Formula & Symmetry & Case & Method & Remark & Result \\
\hline
Lu2CCl2 & P-3m1 & on the lattice of Sc2CCl2 & rVV10 & - & elastic constant C13 42.35 GPa; elastic constant C33 126.9 GPa; elastic constant C44 22.38 GPa; Poisson's ratio (Hill average) 0.295 \\
Fe2GaC & P6_3/mmc & - & DFT (r2SCAN) & not the ground state & elastic constant C13 127.5 GPa; elastic constant C33 300.3 GPa; elastic constant C44 81.18 GPa; largest spin moment on one atom 1.603 μB; Poisson's ratio (Hill average) 0.300; longitudinal speed of sound in a polycrystal 6.267 km/s \\
MnCo2PtNi4 & P4/mmm & - & DFT (LDA) & - & elastic constant C13 175.7 GPa; elastic constant C33 330.6 GPa; elastic constant C44 153.0 GPa; largest spin moment on one atom 2.457 μB; magnetocrystalline anisotropy (positive for an easy axis) -0.635 meV/atom; magnetocrystalline anisotropy per volume (positive for an easy axis) -9.415 MJ/m³ \\
LaSb2O4Cl & P4/mmm & - & DFT (r2SCAN) & - & elastic constant C13 33.53 GPa; elastic constant C33 97.21 GPa; elastic constant C44 9.71 GPa; Poisson's ratio (Hill average) 0.327 \\
Bi2Se2S & R3m & - & rev-vdW-DF2 & - & elastic constant C13 21.81 GPa; elastic constant C33 38.55 GPa; elastic constant C44 23.67 GPa; Poisson's ratio (Hill average) 0.244 \\
Mn3FeCo4 & P4/mmm & - & rVV10 & - & elastic constant C13 141.3 GPa; elastic constant C33 297.9 GPa; elastic constant C44 128.9 GPa; largest spin moment on one atom 2.868 μB; magnetocrystalline anisotropy (positive for an easy axis) 0.000 meV/atom; magnetocrystalline anisotropy per volume (positive for an easy axis) -0.005 MJ/m³ \\
Al2S3 & I41md & - & DFT (r2SCAN) & - & elastic constant C13 14.19 GPa; elastic constant C33 59.70 GPa; elastic constant C44 24.15 GPa; Poisson's ratio (Hill average) 0.236; longitudinal speed of sound in a polycrystal 5.562 km/s; transverse speed of sound in a polycrystal 3.269 km/s \\
PtAs & P6_3/mmc & - & DFT (r2SCAN) & - & elastic constant C13 122.5 GPa; elastic constant C33 295.2 GPa; elastic constant C44 8.77 GPa; Poisson's ratio (Hill average) 0.430 \\